{"formula": "GdO2", "sg": "C2/m", "xc": "HSE06 hybrid DFT", "magnetic moment per atom [Bohr magnetons per atom]": 2.33}
{"formula": "Ti3NbSi2", "sg": "Cmme", "xc": "PET-OMat-S (machine-learned potential)", "E_f [eV atom⁻¹]": -0.67}
{"formula": "Ta2Mn3Al", "sg": "Cmmm", "xc": "r2SCAN meta-GGA", "mean density of states in a window of roughly ±0.2 eV centred on EF [states/eV per atom]": 0.462, "DOS spin polarization near EF [%]": -83.45, "highest spin magnetic moment among all atomic sites [μB]": 1.074}
{"formula": "CuGe2", "sg": "C2/m", "xc": "r2SCAN meta-GGA", "mean density of states in a window of roughly ±0.2 eV centred on EF [states/eV per atom]": 0.357}
{"formula": "ordered Hf0.5Ti0.5SeTe", "sg": "Cm", "xc": "vdW-DF-cx", "mean density of states in a window of roughly ±0.2 eV centred on EF [states/eV per atom]": 0.276}
{"formula": "K2BaIrO4", "sg": "I-4m2", "xc": "DFT (PBEsol)", "E_f [eV atom⁻¹]": -1.61}
{"formula": "Os6BSi2", "sg": "P-62m", "case": "on the lattice of Fe6BSi2", "xc": "PBEsol+SOC", "theoretical VBM–CBM gap [eV]": 0.00}
{"formula": "Cr2Ru3Sn", "sg": "P4/mmm", "xc": "optB88-vdW+SOC", "magnetic moment per atom [Bohr magnetons per atom]": 0.51}